DFT results

crystal; symmetry; system; theory; remark; surface energy σ [J/m2]
rutile ruthenium(IV) oxide(001) surface; -; 7.7 Å thin film; MACE-MPA-0 (machine-learned potential); -; 1.71
AlSb (aluminum antimonide); -; (110) surface, 8.7 Å thin film; SevenNet-l3i5 (machine-learned potential); -; 0.48
MgCdSe2(110) surface; I-42d; 8.5 Å thin film; PBE+D3(BJ); doubtful: it includes the strain energy of another functional's geometry; 0.58
In3Al2P3As2(11-20) surface; R3m; 8.2 Å thin film; DFT (PBEsol); -; 0.64